Computed values

Compound	System	Method	Remark	Result
elementary step cyclo[C(CHCH)CH(O)CHCHCHCH]* → cyclo[C(CHC)CH(O)CHCHCHCH]* + H* on the Ru(10$\bar{1}$5) surface	-	RPBE//rev-vdW-DF2	not checked against measurements	ΔE of reaction with adsorbates at infinite separation -0.83 eV
H-transfer step from adsorbed CCHOH to the Ir(111) surface, CCHOH* → CCHO* + H*	-	RPBE//rev-vdW-DF2	not checked against measurements	ΔE of reaction with adsorbates at infinite separation 0.13 eV
the reaction SiCl3OC(CH3)(CHC(CH3)(O))* → acac* + SiCl3* on Ni/Si-terminated NiSi(111)	acac: acetylacetonate	RPBE//rev-vdW-DF2	not checked against measurements; a lower, chelated state may have been missed	ΔE of reaction with adsorbates at infinite separation -0.89 eV
surface reaction cyclo[BBB](ads) → BBB(ads) on Mo(110)	-	rev-vdW-DF2	not checked against measurements	ΔE of reaction with adsorbates at infinite separation -0.93 eV
amorphous SiO$_{2}$ with 4.1 OH/nm²	reaction O-[C3H9Si]* + Ru(acac)2(CO)2 → O-Ru(acac)(CO)2* + [C3H9Si]acac (Ru(acac)2(CO)2 = bis(acetylacetonato)dicarbonylruthenium) at a full inhibitor layer of (dimethylamino)trimethylsilane (bound by SiMe3(NMe2) + H* → SiC3H9* + C2H7N; 2.8 per nm²), less one molecule per cell,, cell footprint 1.45 nm²	ωB97M-V//r2SCAN+rVV10	not checked against measurements; one patch of a glass that a learned potential made; the slab has a lower form	ΔE$_{rxn}$ (separated reactants → adsorbed products) 1.30 eV; reaction energy from the separated reactants to the separated products 1.56 eV
W(110) with 0.9 F/nm² on the terrace	etch step *WO2F + *F → WO2F2(g) (the W is an adatom, and takes F from the terrace), simulation cell with a 1.13 nm² cross-section parallel to the surface	rev-vdW-DF2//r2SCAN+rVV10	not checked against measurements	ΔE$_{rxn}$ (to separated products) 3.81 eV; ΔE$_{rxn}$ before desorption of the products 0.57 eV; energy change on desorption of the gaseous product 3.24 eV; ΔE$_{reaction}$ (product adsorbed, most stable form found) 0.14 eV; product desorption energy, starting from its lowest-energy adsorption mode found 3.67 eV
H-terminated Si(100)-(2×1), one H per dimer atom	etch step (*Si)SiI3 + I(g) → *Si• + SiI4(g) (I• breaking the last Si-Si back bond; once the site has reacted with 2 HI), simulation cell with a 1.18 nm² cross-section parallel to the surface	HSE06-D3(BJ)//r2SCAN+rVV10	not checked against measurements; its electronic state is in doubt; other bonds change too; without the halogen atom's spin-orbit coupling	energy of reaction from the isolated reactants to the adsorbed products, without desorption -1.27 eV
reaction SiCl* → Cl* + Si* on Mo/Si-terminated tetragonal MoSi2(110)	-	RPBE//rev-vdW-DF2	not checked against measurements	ΔE of reaction with adsorbates at infinite separation -0.19 eV
Cu (111), bare	reaction [C4H4N]* + HfCp(NMe2)3 → NMe2* + [C4H4N]Hf(C5H5)(NMe2)2* (HfCp(NMe2)3 = (cyclopentadienyl)tris(dimethylamido)hafnium) at a full inhibitor layer of pyrrole (bound by pyrrole → C4H4N* + ½ H2; 4.0 per nm²), cell footprint 1.48 nm²	optB88-vdW//r2SCAN+rVV10	not checked against measurements; a surface atom is drawn up, over an unknown barrier	ΔE$_{rxn}$ (separated reactants → adsorbed products) -0.39 eV
reaction Mo(HN(CH3)2)(N(CH3)2)N* → Mo(N(CH3)2)N* + HN(CH3)2* on Mo/N-terminated β-Mo2N(001)	-	RPBE//rev-vdW-DF2	this method puts whole depositions too far uphill	ΔE of reaction with adsorbates at infinite separation -0.13 eV
reaction Rh(C2H4)2(acac)* + H* → Rh(C2H4)2* + Hacac* on Rh(211)	Hacac: acetylacetone (enol), acac: acetylacetonate	RPBE//rev-vdW-DF2	this method puts whole depositions too far uphill; a pose with a barely broken bond is lower	ΔE of reaction with adsorbates at infinite separation -1.35 eV
bare TiN(100)	reaction RuO4 → RuO3* + O* at a full inhibitor layer of trimethoxy(propyl)silane (bound by Si(nPr)(OMe)3 → SiC5H13O2* + CH3O*; 1.7 per nm²), 1.78 nm² cell	r2SCAN+rVV10	not checked against measurements; other bonds change too	ΔE$_{rxn}$ (separated reactants → adsorbed products) -11.92 eV